Formula	Symmetry	System	Functional	Remark	Result
GaAlAs2	P3m1	tin atom occupying a gallium lattice site (site 1 of 3), 1 in 12	r2SCAN	doubtful	M_tot per cell 0.333 μB; maximum site-projected spin moment 0.029 μB
Sc2PAs (11-20)	R-3m	7.5 Å film	SCAN+rVV10	-	density of states within about 0.2 eV of the Fermi energy 0.111 states/eV per atom
TiRh5As	P4/mmm	neutral rhodium on the titanium site, 28-atom cell, from the pure elements	r2SCAN	-	ΔEf 3.29 eV
Nb6FeAs2 (10-10)	P-62m	6.1 Å film	r²SCAN+rVV10	-	E_surf 2.08 J/m²
Nb3Mo5	Im-3m	neutral vacancy on the molybdenum sublattice (next to 2 Mo and 6 Nb), 32-atom cell, Nb-rich	r2SCAN	doubtful	ΔEf 3.12 eV
La2Pt3Zn2	P21/m	neutral native lanthanum interstitial, 28-atom cell, from the pure elements	r2SCAN	doubtful: it includes the strain energy of another functional's geometry	ΔEf 3.64 eV
Hf3C2N	P-3m1	neutral N vacancy, 54-atom cell	PBEsol	-	density of states within about 0.4 eV of the Fermi energy 0.166 states/eV per atom
Ta2GaC MAX phase	P63/mmc	silver atom occupying a gallium lattice site, 1 in 8	PBEsol	-	substitution energy E_sub 1.16 eV
RbHS	R3m	(11-20) surface, 15.5 Å film	optB86b-vdW	doubtful: it includes the strain energy of another functional's geometry	E_surf 0.28 J/m²
Y2Ir4NiGa3	C222	Al substituting for Ga (4-fold site), 1 in 9	HSE06	-	density of states within about 0.4 eV of the Fermi energy 0.425 states/eV per atom
RbCaVCl6	P312	neutral native calcium interstitial, 27-atom cell, from the pure elements	LAK	doubtful: it includes the strain energy of another functional's geometry	ΔEf -5.84 eV
Cs2Mn3Se4	Ibam	neutral vacancy on the selenium sublattice, 36-atom cell	PBEsol	not the ground state; doubtful: it relaxed to a cell whose proportions differ from the given one's by over 8%	M_tot per cell 58 μB; maximum site-projected spin moment 4.296 μB
BaPd4Ge4 (001)	I4/m	9.5 Å film	WC	doubtful: it includes the strain energy of another functional's geometry	E_surf 0.79 J/m²
ilmenite nickel(II) titanate	R-3	phosphorus atom occupying an oxygen lattice site, 1 in 24	PBEsol+DMFT	not the ground state	max. long-lived d moment (PM state) 1.866 μB; maximum instantaneous local moment of a d shell 1.907 μB
YZnRhGe2 (100)	I-4m2	4.0 Å film	PBEsol	-	work function φ 4.03 eV
FePt3	P63/mmc	neutral Pt vacancy, 24-atom cell, Pt-rich	vdW-DF2	doubtful: it includes the strain energy of another functional's geometry	ΔEf -0.48 eV